Simulation summary

CaTl2Cl4 (C2/m); r2SCAN meta-GGA; calculated smallest direct gap: 4.192 eV
LaHgPO (P4/nmm); DFT-LDA (remark: doubtful: the gap is so narrow that the bands may be inverted); effective mass of electrons: 0.23 mₑ
YPd2Al (P63/mmc), under 3 GPa; HSE06 hybrid DFT; mean density of states in a window of roughly ±0.2 eV centred on E_F: 0.454 states/eV per atom
Ta7Ir (I4/mmm); SevenNet-0 (machine-learned potential); Voigt–Reuss–Hill shear modulus: 22.53 GPa; aggregate Young's modulus Y (VRH): 65.32 GPa; elastic stiffness c11: 242.2 GPa; elastic stiffness c12: 201.4 GPa; elastic stiffness c13: 200.3 GPa; elastic stiffness c33: 248.9 GPa
Hf2WSe4Te2 (P3m1); rVV10; volumetric mass density: 7.914 g cm⁻³; average nearest-neighbour interatomic distance: 2.709 Å; lattice parameter a: 3.741 Å; cell length c: 19.25 Å; average of the 6 shortest interatomic distances from the W site: 2.714 Å
Ba2CdIn2O6 (C2/m); BEEF-vdW (remark: doubtful); directionally averaged hole effective mass (harmonic mean): 3.237 mₑ
KPbF3 (Pmmn); DFT (PBEsol); E_f: -2.4 eV/atom
FrKCl2 (R-3m); DFT (PBEsol); elastic stiffness c33: 23.89 GPa; elastic stiffness c44: 12.11 GPa; polycrystalline Poisson's ratio ν (Hill average): 0.290; polycrystalline P-wave velocity: 2.607 km/s; shear sound speed (polycrystalline): 1.417 km/s; elastic-constant Debye temperature T_D: 141.8 K
Pb2CdSSe2 (Imm2); DFT (PBEsol); calculated smallest direct gap: 0.925 eV
ordered Cs0.5Rb0.5Li2P (Pmm2); HSE06 hybrid DFT; volumetric mass density: 2.646 g cm⁻³; average nearest-neighbour interatomic distance: 2.742 Å; lattice parameter a: 4.340 Å; b: 6.867 Å; cell length c: 6.488 Å; average nearest-neighbor distance around P (CN = 6): 2.529 Å
InAsO2 (R-3m), in the unit cell of InScO2; r2SCAN-L; mean density of states in a window of roughly ±0.2 eV centred on E_F: 0.176 states/eV per atom; average band velocity magnitude at E_F: 9.084 10⁵ m/s
IrAu3 (Pm-3m); vdW-DF-cx; E_f: 0.4 eV/atom
Cs2InSb (Amm2); PET-MAD-S 1.6 (machine-learned potential) (remark: without LO-TO splitting); maximum zone-center phonon frequency (no LO-TO splitting): 136 1/cm
Ta4HfNb3C4 (P1); DFT (PBEsol); polycrystalline P-wave velocity: 5.369 km/s; shear sound speed (polycrystalline): 2.637 km/s; elastic-constant Debye temperature T_D: 366.5 K
Ca2Ag3La (P4/mmm); r2SCAN+rVV10; calculated energy gap: 0.0 eV
Sc8Zr2ZnHg (I4/mmm), +2% uniaxial strain along [110]; PET-OMAD-S (machine-learned potential); lowest q = 0 optical phonon frequency ν_opt (minus sign if imaginary): 58.46 1/cm